First-principles data

We ran r2SCAN+rVV10 on P-3m1 La2O3(0001) on Fm-3m Pt(100) (remark: this method missed its lab check) and found that its static relative permittivity of the film normal to the interface is 25.3.

When rhombohedral LaAlO3(10-14) (distorted by relaxation) on bcc Mo(110) is calculated with r2SCAN+rVV10 (remark: this method missed its lab check), the static relative permittivity of the film normal to the interface is 25.6.

When cubic ZnGa2O4(100) on hexagonal WN(10-12) is calculated with r2SCAN+rVV10 (remark: carriers leaked into the film; this method missed its lab check), the static relative permittivity of the film normal to the interface is 10.5.

When orthorhombic ScAlN2(010) on cubic Ir(100) is calculated with r2SCAN+rVV10 (remark: this method missed its lab check), the static relative permittivity of the film normal to the interface is 9.86.

We ran r2SCAN+rVV10 on cubic LaAlO3(110) (distorted by relaxation) on fcc Pd(110) (remark: this method missed its lab check) and found that its static relative permittivity of the film normal to the interface is 29.7.

When cubic C(111) on cubic TiC(100) is calculated with r2SCAN+rVV10 (remark: this method missed its lab check), the static relative permittivity of the film normal to the interface is 5.88.

We ran r2SCAN+rVV10 on P21/c HfO2(10-1) on Fm-3m Ir(100) (remark: this method missed its lab check) and found that its static relative permittivity of the film normal to the interface is 16.2.

When tetragonal HfO2(001) (distorted by relaxation) on cubic HfN(100) is calculated with r2SCAN+rVV10 (remark: this method missed its lab check), the static relative permittivity of the film normal to the interface is 18.6.

When trigonal SiO2(10-10) on bcc W(110) is calculated with r2SCAN+rVV10 (remark: this method missed its lab check), the static relative permittivity of the film normal to the interface is 4.59.

We ran r2SCAN+rVV10 on trigonal Ca(OH)2(0001) on fcc Cu(100) (remark: this method missed its lab check) and found that its static relative permittivity of the film normal to the interface is 4.32.

When tetragonal LaOF(001) on fcc Cu(100) is calculated with r2SCAN+rVV10 (remark: this method missed its lab check), the static relative permittivity of the film normal to the interface is 10.7.

We ran r2SCAN+rVV10 on hexagonal AlN(11-20) on fcc Al(111) (remark: this method missed its lab check) and found that its static relative permittivity of the film normal to the interface is 7.86.

When cubic ZrO2(111) (distorted by relaxation) on fcc Pd(111) is calculated with r2SCAN+rVV10 (remark: it rests on a soft mode; this method missed its lab check), the static relative permittivity of the film normal to the interface is 35.8.

When orthorhombic AlGaN2(010) on hexagonal Ti(10-11), which rearranged is calculated with r2SCAN+rVV10 (remark: this method missed its lab check), the static relative permittivity of the film normal to the interface is 8.76.

When Cmc21 Si2N2O(010) on P63/mmc Co(10-11) is calculated with r2SCAN+rVV10 (remark: this method missed its lab check), the static relative permittivity of the film normal to the interface is 6.14.

When trigonal SiO2(10-10) on single-layer MoS2 is calculated with r2SCAN+rVV10 (remark: this method missed its lab check), the static relative permittivity of the film normal to the interface is 4.63.

We ran r2SCAN+rVV10 on trigonal Si3N4(10-10) on cubic Fe(110) (remark: this method missed its lab check) and found that its static relative permittivity of the film normal to the interface is 7.84.

When orthorhombic YAlO3(001) on rutile RuO2(100) is calculated with r2SCAN+rVV10 (remark: this method missed its lab check), the static relative permittivity of the film normal to the interface is 17.2.

When hexagonal AlN(10-10) on bcc W(100) is calculated with r2SCAN+rVV10 (remark: this method missed its lab check), the static relative permittivity of the film normal to the interface is 7.88.

We ran r2SCAN+rVV10 on P4/nmm LaOF(001) on P63/mmc Ru(10-10) (remark: this method missed its lab check) and found that its static relative permittivity of the film normal to the interface is 10.8.

When P-1 HfZrO4(110) on P63/mmc Ti(10-10), which rearranged is calculated with r2SCAN+rVV10 (remark: this method missed its lab check), the static relative permittivity of the film normal to the interface is 20.1.

We ran r2SCAN+rVV10 on hexagonal AlN(10-10) on hexagonal Co(10-11) (remark: this method missed its lab check) and found that its static relative permittivity of the film normal to the interface is 7.88.